Q: What does WC give for Zn2CdGa2GeO8 (Cm)?
A: The direction-averaged hole mass mh (harmonic mean) is 2.200 m₀.

Task: estimate the r2SCAN+rVV10 result for PbGeF₈ (C2/m) (remark: doubtful).
Answer: direction-averaged hole mass mh (harmonic mean) 6.644 m₀

Task: estimate the PBE+D3 result for Zn₄HgSe₄Te (Imm2).
Answer: direction-averaged hole mass mh (harmonic mean) 0.119 m₀

Task: estimate the PBEsol result for Ca₃BN₃ (P4/mmm) (+2.25% axial strain along [100] at fixed cross-section) (remark: doubtful).
Answer: direction-averaged hole mass mh (harmonic mean) 0.621 m₀

Task: estimate the revPBE result for MgSnN2 (P-4m2) (remark: doubtful).
Answer: direction-averaged hole mass mh (harmonic mean) 0.350 m₀

Task: estimate the PBE result for NaInO2 (R-3m) (remark: doubtful).
Answer: direction-averaged hole mass mh (harmonic mean) 1.592 m₀

Task: estimate the revPBE result for MgLi₂Si₂O₆ (R3̄).
Answer: direction-averaged hole mass mh (harmonic mean) 2.819 m₀

Task: estimate the PBE result for Ge₃HfO₈ (Immm) (+1.5% axial strain along [010] at fixed cross-section).
Answer: direction-averaged hole mass mh (harmonic mean) 1.651 m₀, strain-induced change in total energy 2.693 meV/atom and uniaxial tensile stress (negative in compression) 5.285 GPa

Q: What does PBE give for Be3ZnO4 (Amm2)?
A: The direction-averaged hole mass mh (harmonic mean) is 1.341 m₀, the arithmetic mean of the Voigt and Reuss shear moduli is 79.75 GPa and the modulus of elasticity (Hill average) is 206.4 GPa.

Task: estimate the PBEsol+D3(BJ) result for Ba₂Na₂H₃F₃ (P4̄m2) (under 3 GPa pressure).
Answer: direction-averaged hole mass mh (harmonic mean) 1.592 m₀

Q: What does r²SCAN give for Sn₂ZnCdO₆ (R3) (remark: doubtful)?
A: The direction-averaged hole mass mh (harmonic mean) is 2.576 m₀.

Task: estimate the PBE result for LaYGa2O6 (P4/mmm) (at 3 GPa) (remark: doubtful).
Answer: direction-averaged hole mass mh (harmonic mean) 0.876 m₀

Q: What does PBE+D3(BJ) give for BiOBr (P4/nmm) (using the BiOCl cell parameters) (remark: doubtful)?
A: The direction-averaged hole mass mh (harmonic mean) is 0.970 m₀.

Task: estimate the PBEsol result for Na2La2Ti3O10 (I4/mmm) (+1.5% biaxial strain in the (001) plane) (remark: doubtful).
Answer: direction-averaged hole mass mh (harmonic mean) 1.631 m₀

Task: estimate the PBE result for InScYN₃ (P3m1) (remark: doubtful).
Answer: direction-averaged hole mass mh (harmonic mean) 0.423 m₀

Task: estimate the r2SCAN+D3(BJ) result for Ga₃InS₄ (P3m1) ((0001) biaxial strain, ε = +1%).
Answer: direction-averaged hole mass mh (harmonic mean) 0.451 m₀, strain-induced change in total energy 1.696 meV/atom and average in-plane stress (tensile positive) 1.286 GPa

Q: What does r²SCAN give for Hf₂SrBaO₆ (P4/mmm) (under 4.5 GPa pressure) (remark: doubtful)?
A: The direction-averaged hole mass mh (harmonic mean) is 1.230 m₀.

Q: What does PBEsol give for AlScO₃ (C2/m) ((001) biaxial strain, ε = -2.25%)?
A: The direction-averaged hole mass mh (harmonic mean) is 1.957 m₀.

Q: What does PBEsol give for Al₂Ga₂SbAs₃ (R3m)?
A: The direction-averaged hole mass mh (harmonic mean) is 0.093 m₀.

Task: estimate the revPBE result for Ge₄SnSiN₈ (R3m).
Answer: direction-averaged hole mass mh (harmonic mean) 0.739 m₀

Task: estimate the PBE result for In₂Ca₃N₄ (C2/c).
Answer: direction-averaged hole mass mh (harmonic mean) 0.396 m₀

Task: estimate the LDA result for MgCdZn4S6 (R3m).
Answer: direction-averaged hole mass mh (harmonic mean) 0.547 m₀

Task: estimate the PBE result for RbCs₅Br₆ (P2/m) (-0.8% [100] uniaxial strain) (remark: doubtful).
Answer: direction-averaged hole mass mh (harmonic mean) 1.418 m₀

Q: What does PBEsol give for Ti₂SrBaO₆ (P4mm) (-1.6% [110] uniaxial strain) (remark: doubtful)?
A: The direction-averaged hole mass mh (harmonic mean) is 1.179 m₀.